[LDA] monoclinic InGa5Te6 (indium gallium telluride) [Cm], neutral missing Ga atom (site 5 of 5), 36-atom cell, from the pure elements (remark: doubtful: it includes the strain energy of another functional's geometry): E_form = 2.28 eV
[PBE+D3(BJ)] (100) tetragonal ordered Si1.5Ge0.5C surface [I-4m2], 4.9 Å film: calculated bandgap energy = 0.00 eV
[PBE] tetragonal ordered Ga0.8Al0.2As [I-4]: unit-cell parameter a = 9.110 Å, unit-cell parameter c = 5.761 Å, density = 4.727 g/cm³, ⟨d_NN⟩ = 2.490 Å, minimum distance between any two atoms = 2.483 Å
[revPBE] TiSi [Cmmm], (010) surface, 12.5 Å film (remark: doubtful: it includes the strain energy of another functional's geometry): surface formation energy = 0.98 J/m^2